First-principles data

Q: What does LAK give for an O(N) center in hexagonal ordered W₀.₅Mo₀.₅N (P6₃/mmc) (with 25% oxygen)?
A: The DOS within ~0.4 eV of EF is 0.411 states/eV per atom.

Task: estimate the HSEsol result for the rock salt MgTe(001) surface (9.0-Å-thick slab).
Answer: E_vac − E_VBM 5.5 eV

Q: What does rev-vdW-DF2 give for the orthorhombic ordered Si₀.₅Ge₀.₅(001) surface (Pnma) (6.8 Å film with H-terminated surfaces)?
A: The CBM depth below vacuum is 3.7 eV.

Q: What does HSEsol give for a sheet of MgIn2Se4 (R-3m) (1 layer)?
A: The E_vac − E_VBM is 6.0 eV.

Q: What does WC give for the (110) surface of LuNiZnIn (F-43m) (9.1 Å film)?
A: The calculated bandgap energy is 0.0 eV.

Q: What does MACE-MPA-0+D3(BJ) (machine-learned potential) give for a neutral v(O) center (site 3 of 4) in orthorhombic GeO₈SiZr₂ (Cmm2) (pure-element reservoirs, 24-atom supercell)?
A: The E_f is 4.8 eV.

Q: What does PBEsol+D3(BJ) give for monoclinic As₄P (Cm)?
A: The DOS within ~0.4 eV of EF is 0.147 states/eV per atom.

Q: What does HSE06@PBE give for the (110) surface of Na4H3F (P4/mmm) (12.0 Å film)?
A: The E_vac − E_VBM is 5.1 eV.